Computed values

Q: What does r²SCAN give for NiPt3 (P63/mmc)?
A: The theoretical density is 18.46 g cm⁻³, the energy relative to competing phases is 72 meV/atom, the cohesion energy is 5.45 eV/atom and the total density of states (TDOS) at E$_{F}$ is 0.95 per eV per atom.

Task: estimate the r²SCAN result for NbPt2Zn (I4/mmm).
Answer: theoretical density 14.82 g cm⁻³, energy relative to competing phases 118 meV/atom, cohesion energy 5.40 eV/atom and total density of states (TDOS) at E$_{F}$ 0.50 per eV per atom

Task: estimate the r²SCAN result for HfMgO$_{3}$ (Pnma).
Answer: G-modulus 100 GPa and E 253 GPa

Q: What does r²SCAN+rVV10 give for LiTlBaMgCrO$_{12}$P$_{2}$ (P$\bar{3}$)?
A: The magnetic moment per atom is 0.00 μ_B/atom.

Q: What does r²SCAN+rVV10 give for SnBeP$_{2}$ (P$\bar{4}$m2)?
A: The formation energy per atom is -0.28 eV/atom.

Task: estimate the r²SCAN result for AgS$_{2}$O$_{7}$ (C2/c) (remark: the magnetic order is undecided).
Answer: maximum local moment m$_{max}$ 0.52 μ_B, magnetization 0.08 T and E(lowest non-FM order) − E(FM) 1 meV per magnetic atom

Task: estimate the r²SCAN result for the (11-20) surface of ScW2Mo (P3m1).
Answer: surface formation energy 2.73 J m-2

Task: estimate the r²SCAN result for PdAgF$_{4}$ (C2/m).
Answer: formation energy per atom -1.40 eV/atom

Task: estimate the r²SCAN+rVV10 result for NbBaO$_{3}$ (Cmcm).
Answer: theoretical density 6.38 g cm⁻³, energy relative to competing phases 149 meV/atom, cohesion energy 6.55 eV/atom and total density of states (TDOS) at E$_{F}$ 0.21 per eV per atom

Task: estimate the r²SCAN result for C1b CoMnSb.
Answer: formation energy per atom -0.14 eV/atom

Q: What does HSE give for TlCl3 (Pnnm)?
A: The calculated energy gap is 2.44 eV.

Q: What does HSE give for VPdNaO$_{4}$ (P4$_{1}$22)?
A: The calculated lowest direct bandgap is 2.46 eV.

Q: What does r²SCAN give for Co2HfSi (Fm-3m)?
A: The maximum local moment m$_{max}$ is 1.18 μ_B, the magnetization is 0.45 T, the spin polarization ratio at the Fermi energy (absolute value) is 100 % and the E(lowest non-FM order) − E(FM) is 146 meV per magnetic atom.

Task: estimate the r²SCAN result for the (111) Ga$_{2}$CoMg surface (Pnma) (spin-restricted).
Answer: vacuum work function 4.19 eV

Task: estimate the the study of adsorption in HSE06+D4 (starting from r²SCAN's structures) result for the (10$\bar{1}$0) WHf$_{2}$C$_{3}$ surface (P6$_{3}$/mmc).
Answer: adsorption energy ΔE_H calculated with HSE06+D4 -1.05 eV, adsorption energy ΔE_N calculated with HSE06+D4 -1.37 eV and HSE06-D4 adsorption energy of H relative to that of N 0.32 eV

Task: estimate the r²SCAN result for the (110) surface of RbNbW2O9 (Cmm2).
Answer: surface formation energy 0.45 J m-2

Q: What does HSE give for V$_{7}$TiAl$_{7}$BO$_{28}$ (P1)?
A: The mean atomic volume is 11.1 A^3/atom.

Q: What does r²SCAN+rVV10 give for CuLi$_{2}$Cs$_{3}$Te$_{3}$ (P$\bar{1}$)?
A: The formation energy per atom is -1.08 eV/atom.

Task: estimate the r²SCAN result for orthorhombic Fe$_{3}$B (Pnma).
Answer: mean atomic volume 9.9 A^3/atom

Q: What does a search for surface states (r²SCAN) give for GaZn$_{2}$PN$_{4}$ (Pc)?
A: The calculated portion of the bandgap spanned by surface states is 0.69 eV, the calculated extension of filled surface states into the gap from the valence band edge is 0.37 eV and the calculated in-gap extent of unoccupied surface states below the bulk CBM is 0.32 eV.

Q: What does the study of adsorption in HSE06+D4 (starting from r²SCAN's structures) give for the (001) surface of V6Rh27Cd17Zn12Ge (Fmm2)?
A: The adsorption energy ΔE_H calculated with HSE06+D4 is -0.17 eV.

Task: estimate the r²SCAN result for La$_{3}$O$_{4}$I (P4/mmm).
Answer: formation energy per atom -3.46 eV/atom

Q: What does r²SCAN give for ScBiO$_{3}$ (R3c)?
A: The formation energy per atom is -2.54 eV/atom.

Task: estimate the r²SCAN, against HSE06's band edges result for an interstitial H atom in B$_{7}$AsP$_{6}$ (P3m1).
Answer: donor ionisation energy (E$_{C}$ − E$_{D}$) 1.03 eV, acceptor level above the VBM 0.39 eV, energy separation between the deepest defect level and the nearest band edge 0.39 eV and H⁺ interstitial formation energy at the valence band edge 2.99 eV

Task: estimate the r²SCAN+rVV10 result for Rb3Rh9In3Sn8 (P-6m2).
Answer: G-modulus 16 GPa and E 40 GPa

Q: What does r²SCAN+rVV10 give for RuY$_{6}$Te$_{2}$ (P$\bar{6}$2m)?
A: The magnetic moment per atom is 0.00 μ_B/atom.

Q: What does r²SCAN give for Mo$_{5}$UY$_{35}$LaO$_{72}$ (P1)?
A: The magnetic moment per atom is 0.00 μ_B/atom.

Q: What does r²SCAN give for Mn2Co6Al7Pb (P4/nmm)?
A: The formation energy per atom is -0.38 eV/atom.

Task: estimate the r²SCAN+rVV10 result for CrC7O5NHF2 (No. 2).
Answer: theoretical density 2.01 g cm⁻³, energy relative to competing phases 496 meV/atom and cohesion energy 5.47 eV/atom

Task: estimate the r²SCAN result for PdNi$_{3}$Si$_{4}$ (P2$_{1}$/m).
Answer: magnetic moment per atom 0.00 μ_B/atom

Q: What does a learned potential, on a structure that the potential relaxed and DFT didn't give for Ti6Pd7Al16 (Fm-3m)?
A: The mean atomic volume of the structure optimised with a machine-learned potential and not with DFT is 15.45 A^3/atom, the E$_{f}$ (MLIP energy and geometry, not DFT-relaxed) is -0.585 eV/atom and the energy relative to competing phases from a machine-learning potential, on a geometry optimized with the potential but not with DFT is 96 meV/atom.

Q: What does r²SCAN give for the (101) AlSr$_{2}$Si$_{2}$O$_{6}$N surface (P$\bar{4}$2$_{1}$m)?
A: The surface formation energy is 1.43 J m-2.